DFT results

Formula, Symmetry, Case, Theory, net Bader charge of bromine [e], Bromine atomic volume V from Bader partitioning [Å3]
tantalum(III) nitride, No. 187, "Br at a vacancy trap on the N sublattice, Br next to 6 Ta and 8 N", r2SCAN meta-GGA, -0.86, 14.7